Calculated properties

Within PBEsol on r²SCAN+rVV10 geometries, perovskite CaTiO3 ((001) film at -3% biaxial strain, space group Pm, pseudocubic axes a ≤ b) (remark: not checked against measurements) is found to have a mean Born effective charge of O along a of -3.10 e, a mean Born effective charge of O along b of -3.09 e and a mean Born effective charge of O along c of -2.75 e.